{"compound": "Ba3OSn(0 1 1) surface", "space_group": "Imma", "system": "terminated by a half-occupied layer of O over Ba", "method": "r²SCAN+rVV10", "surface relaxation Δz of the outer O atoms (relative to the slab center, outward positive) [Å]": -0.58}
{"compound": "C-type Ho2O3(1 1 0) surface", "system": "terminated by HoO2 over O, 2 Ho, O, HoO2 and Ho4O6 and, on the other side, terminated by Ho over Ho3O6", "method": "r²SCAN", "average surface energy [J m⁻²]": 1.42, "filled surface-state level above E_v [eV]": 0.43, "depth of empty surface states below the conduction band minimum [eV]": 0.70, "azimuthally averaged mean surface stress (tensile > 0) [N/m]": 0.3}
{"compound": "BaSr3Ir", "space_group": "Pmn21", "method": "r²SCAN+rVV10", "formation energy from the elements [eV atom⁻¹]": -0.14}
{"compound": "BNiO5Rh(1 1 0) surface", "space_group": "Cc", "system": "terminated by O over B, O and NiO and, on the other side, terminated by Ni over O", "method": "r²SCAN", "average surface energy [J m⁻²]": 0.52, "azimuthally averaged mean surface stress (tensile > 0) [N/m]": -1.1}